Calculated properties

Crystal; Case; Method; Remark; Result
reaction MoOCl3* + Si* → MoOCl2* + SiCl* on Mo(110) precovered with 10.7 Si per nm²; surface cell area 1.12 nm²; harmonic transition-state theory on rev-vdW-DF2; "this method missed its lab check on clean surfaces' barriers; the surface itself rearranges; an adsorbed state may be short-lived; may be too fast, as any rise to the separated fragments isn't counted"; "log10 k_fwd (s⁻¹ per site, unit coverages) at 200 °C 9.1; log10 k_fwd (s⁻¹ per site, unit coverages) at 300 °C 9.7; log10 k_fwd (s⁻¹ per site, unit coverages) at 400 °C 10.1"
decomposition of surface-bound RhCl3 to surface-bound RhCl2 and Cl on Rh(111) with 9.9 coadsorbed CO per nm²; surface cell area 1.01 nm²; harmonic transition-state theory on r²SCAN+rVV10//rev-vdW-DF2; "the same calculation in rev-vdW-DF2 missed its lab check on clean surfaces' barriers; the slab's lower magnetic state isn't used; may be too fast, as any rise to the separated fragments isn't counted"; "log10 of the forward rate constant in s⁻¹ at 200 °C 6.3; log10 of the forward rate constant in s⁻¹ at 300 °C 7.5; log10 of the forward rate constant in s⁻¹ at 400 °C 8.4; log10 of the reactive sticking probability at 300 °C, assuming no blocking by the layer 0.0"
the reaction Ru(CH2CHCHCH2)(PhEt)* → Ru(CH2CHCHCH2)* + PhEt* on Ru(0001) precovered with 7.5 O per nm²; 1.59 nm² cell, PhEt: ethylbenzene; harmonic transition-state theory on RPBE//rev-vdW-DF2; "an adsorbate's ring lies on the surface, and has nearly left its metal; an adsorbed state may be short-lived; the saddle is mainly another motion than the bond's breaking; may be too fast, as any rise to the separated fragments isn't counted; the reactant is unbound in this method, so this means little"; "log10 of the forward rate constant in s⁻¹ at 200 °C 12.1; log10 of the forward rate constant in s⁻¹ at 300 °C 12.3; log10 of the forward rate constant in s⁻¹ at 400 °C 12.4"
reaction Ir(MeCp)(cod)* → Ir(cyclo[CCH2CH2CHCHCH2CH2CH])(MeCp)* + H* on Ir(111) precovered with 3.7 NH per nm²; 1.61 nm² cell, cod: 1,5-cyclooctadiene; harmonic transition-state theory on optB88-vdW//rev-vdW-DF2; "the same calculation in rev-vdW-DF2 missed its lab check on clean surfaces' barriers; the layer has a lower arrangement that the search missed; the search may have missed a lower arrangement of the layer; may be too fast, as any rise to the separated fragments isn't counted"; "log10 of the forward rate constant in s⁻¹ at 200 °C 2.2; log10 of the forward rate constant in s⁻¹ at 300 °C 4.0; log10 of the forward rate constant in s⁻¹ at 400 °C 5.4"
reaction Al(CH3)3* → Al(CH3)2* + CH3* on the Al/Ni termination of NiAl(110) precovered by PF3 at 3.2 per nm²; surface cell area 0.94 nm²; harmonic transition-state theory on RPBE//rev-vdW-DF2; "it may split as it lands; the reactant is unbound in this method, so this means little"; "log10 of the forward rate constant in s⁻¹ at 200 °C 11.3; log10 of the forward rate constant in s⁻¹ at 300 °C 11.5; log10 of the forward rate constant in s⁻¹ at 400 °C 11.7"
(CH3)3CNH2* → CH3C(CH2)(CH3)NH2* + H* on Pt(111); -; harmonic transition-state theory on rev-vdW-DF2; this method missed its lab check on barriers; "log10 of the forward rate constant in s⁻¹ at 200 °C 4.7; log10 of the forward rate constant in s⁻¹ at 300 °C 6.0; log10 of the forward rate constant in s⁻¹ at 400 °C 7.0; log10 of the reverse reaction rate per site in s⁻¹ at unit coverages and 300 °C 5.1; common logarithm of the reaction probability per molecule striking the surface from the gas at 300 °C 0.0"